Computed values

* ordered Sn₀.₅Si₀.₁₂₅Ge₀.₃₇₅ (space group R3m), uniaxial strain ε = -0.75% along [0001]: DFT-r2SCAN volume 28.3 Å³/atom